Simulation summary

A surface In atom (bonded to 3 P, and to F of the adsorbate; 0.3 Å below the adsorbate-free surface's top heavy atom) beside reacted F2 (split into F (on P) and F (on In)) on pristine InP (110) facet (adsorbed at a surface density of 0.68 × 10¹⁴ per cm²) was studied in r2SCAN on r2SCAN+rVV10 geometries (remark: other products may be lower), where its ground-state Bader charge of In equals 1.20 e and its Bader atomic charge q(In) in the core-hole final state, hole charge counted equals 1.41 e. Within r2SCAN+rVV10, one In atom on a perfect, vacancy-free 1H-MoSe2 ML sheet (freestanding) (where the adatom comes to rest) is found to have a QTAIM charge of In of 0.66 e and a shortest In-Se distance of 2.96 Å. A surface In atom (bonded to 6 O; 3.7 Å below the adsorbate-free surface's top heavy atom) beside reacted InEt3 (split into C4H10In (on O) and C2H5 (on In)) on InGaZnO4 (amorphous, bare surface) (adsorbed at a surface density of 0.86 × 10¹⁴ per cm²) was studied in r2SCAN on r2SCAN+rVV10 geometries (remark: one small patch, and a learned potential made the glass; other products may be lower), where its ground-state Bader charge of In equals 1.92 e and its Bader atomic charge q(In) in the core-hole final state, hole charge counted equals 2.33 e. Within r2SCAN meta-GGA, Ta on In's site in bixbyite In2O3 [Ia-3] (charge +2, on the In site with 6 O at 2.13 to 2.23 Å, atom: In with 6 O at 2.15 to 2.31 Å, 3.4 Å from the defect) is found to have a ground-state Bader charge of In of 1.94 e and a defect-induced change in the Bader charge on indium of 0.00 e. Within r2SCAN on r2SCAN+rVV10 geometries, an In atom (in Cl3HHfInO2; bonded to 2 O, and to 2 O of the surface) of the adsorbed product of the step In-O-H* + HfCl4 → In-O-HfCl3* + HCl (earlier: InMe3 binds at O-H and loses Me as CH4, then H2O replaces the grafted group's Me with OH, releasing CH4 (twice)) on α-cristobalite SiO2(101) surface with 4.9 single silanol groups per nm² (adsorbed at a surface density of 0.61 × 10¹⁴ per cm²) (remark: the product may have lower forms) is found to have a ground-state Bader charge of In of 1.95 e, a Bader atomic charge q(In) in the core-hole final state, hole charge counted of 2.43 e and an adsorbate's uptake of Bader electrons in response to core ionisation (overstates the charge transfer) of 0.24. interstitial In in a bond-switching model of normal-density amorphous SiO2 (in the +1 charge state, mean over the most stable site of each cell) was studied in r2SCAN meta-GGA (remark: the glass is a bond-switching model), where its QTAIM charge of In equals 0.93 e and its net spin moment equals 0 μ_B.